oxygen vacancy with 2 adjacent Hf replaced by 2 Al near the interface between amorphous HfO2 and amorphous InGaZnO4, within non-crystalline HfO2, 5.7 Å from interface no. 1 by DFT (r2SCAN) (remark: one site in one model; a lower structure may be missing; the defect moves or rebonds away from this site; not checked against measurements) → passivation reaction energy (negative if exothermic) exchanging atoms with fcc Al and hcp Hf (Fermi level at mid-gap of amorphous InGaZnO4) 6.99 eV